First-principles data

According to DFT-r2SCAN, cubic PtW3 in Pm-3m (remark: doubtful: it includes the strain energy of another functional's geometry) has a heat of formation of 0.03 eV atom⁻¹. At the DFT-PBEsol level, cubic perovskite TaSrO3 (remark: doubtful) shows a DOS within ~0.2 eV of E_F of 0.221 states/eV per atom. According to Stillinger-Weber (force field), CdHg2S3 in Cm (-3% biaxial strain in the (100) plane, other dimensions held) has an energy relative to the unstrained structure of 22.89 meV per atom and an avg. in-plane stress (+ = tension) of -5.160 GPa. At the PET-OMAD-S (machine-learned potential) level, trigonal Al2Ta7TiC6 in P3m1 (-1.5% (0001) biaxial strain) shows a mean atomic volume of 12.3 Å3/atom. According to DFT-PBE, ScYAl2N4 in P4/mmm has a hole conductivity effective mass (directional harmonic mean) of 0.287 m_0. According to DFT-PBE, rhombohedral NiPd in R-3m (-1.5% uniaxial strain parallel to [11-20]) has a DOS within ~0.2 eV of E_F of 1.627 states/eV per atom, an average Fermi velocity of 2.805 10⁵ m/s, a degree of spin polarisation around E_F of -77.28 %, a largest on-site spin moment of 0.800 Bohr magnetons, an energy relative to the unstrained structure of 1.944 meV per atom and a σ_uniaxial (tensile > 0) of -3.122 GPa. According to SevenNet-0+D3(BJ) (machine-learned potential), hexagonal indium monotelluride in P-6m2 has a min. optical phonon freq. at Γ (imag. as negative) of 10.38 1/cm. At the DFT-PBE level, LuCoGa5 in P4/mmm (-2% uniaxial strain along [001]) shows a DOS within ~0.2 eV of E_F of 0.308 states/eV per atom, an energy relative to the unstrained structure of 3.026 meV per atom and a σ_uniaxial (tensile > 0) of -2.800 GPa. According to DFT-r2SCAN, monoclinic B4N3Sb in Cm has a mean atomic volume of 10.9 Å3/atom. According to DFT-r2SCAN, monoclinic BiCo2CuO4 in C2/m (P = 10 GPa) has a mean atomic volume of 10.7 Å3/atom. According to HSE06@PBE, rhombohedral ordered InSe0.5S0.5 in R3m (+2.25% biaxial (0001) strain at constant perpendicular cell length) has a calculated E_g of 0.65 eV. At the PET-MAD-S 1.6 (machine-learned potential) level, δ′-NbN in P63/mmc (+2.4% biaxial strain in the (0001) plane) shows an energy relative to the unstrained structure of 23.61 meV per atom and an avg. in-plane stress (+ = tension) of 14.21 GPa. According to DFT-PBE, monoclinic Mg3N2O8 in P21/c (remark: doubtful) has a hole conductivity effective mass (directional harmonic mean) of 6.957 m_0. According to MACE-MPA-0 (machine-learned potential), hexagonal HfTa6SiC4 in P-6m2 has a B_0 of 262 GPa. According to DFT (LDA), monoclinic H12CrAs4Cl2I in C2/m has a largest on-site spin moment of 3.075 Bohr magnetons. According to PBE+D3(BJ), tetragonal tungsten trisulfide in P4/nmm (P = 1 GPa) has a calculated E_g of 0.00 eV.